Computed values

Compound & Symmetry & Case & Functional & Remark & Result \\
\hline
B₂Ti & P6/mmm, No. 191 & Bi solute, chemical-potential range limited by precipitation of the pure elements or by vacancies forming spontaneously, without other compounds as competing phases & r²SCAN & this method missed its lab check; may not be converged with the cell's size; this route is in doubt & activation energy for Ti-vacancy-mediated diffusion at equilibrium under Ti-rich conditions, referenced to the most stable site 10.32 eV; activation energy for Ti-vacancy-mediated diffusion at equilibrium under B-rich conditions, referenced to the most stable site 6.56 eV \\
RuTi & Pm-3m & dissolved Zr, rich limits set by the pure elements or spontaneous vacancies, ignoring other compounds & optB86b-vdW on r2SCAN geometries & the same calculation in r2SCAN missed its lab check; this route is in doubt & activation energy for Ti-vacancy-mediated diffusion at equilibrium under Ru-rich conditions, referenced to the most stable site 4.33 eV; activation energy for Ti-vacancy-mediated diffusion at equilibrium under Ti-rich conditions, referenced to the most stable site 5.86 eV \\
SiTi & Pnma, No. 62 & Ru solute, chemical-potential range limited by precipitation of the pure elements or by vacancies forming spontaneously, without other compounds as competing phases & optB86b-vdW on r2SCAN geometries & the same calculation in r2SCAN missed its lab check & activation energy for Ti-vacancy-mediated diffusion at equilibrium under Ti-rich conditions, referenced to the most stable site 7.48 eV; activation energy for Ti-vacancy-mediated diffusion at equilibrium under Si-rich conditions, referenced to the most stable site 4.44 eV \\
NTi & Fm3̄m, No. 225 & Be solute, chemical-potential range limited by precipitation of the pure elements or by vacancies forming spontaneously, without other compounds as competing phases & r²SCAN & this method missed its lab check & activation energy for Ti-vacancy-mediated diffusion at equilibrium under Ti-rich conditions, referenced to the most stable site 5.16 eV; activation energy for N-vacancy-mediated diffusion at equilibrium under Ti-rich conditions, referenced to the most stable site 2.84 eV; activation energy for Ti-vacancy-mediated diffusion at equilibrium under N-rich conditions, referenced to the most stable site 2.95 eV; activation energy for N-vacancy-mediated diffusion at equilibrium under N-rich conditions, referenced to the most stable site 9.48 eV \\